Simulation summary

Crystal & Symmetry & Case & Theory & Result \\
\hline
IrSbSe₄ & P2₁/m & - & hybrid DFT (HSE06) & computed band gap 0.00 eV \\
Co₃MnZrSc & R3m & (101̄1) facet & DFT (r2SCAN) & surface energy 2.20 J/m² \\
HfSrN₂ & P4/nmm & - & DD-r²SCANH with spin-orbit coupling & computed band gap 2.97 eV \\
Sn₂ZnY & P4/nmm & - & DFT (r2SCAN) & density 7.00 g/cm³; energy above competing phases 32 meV/atom; cohesive energy 3.51 eV/atom; states at Fermi level 0.39 per eV per atom \\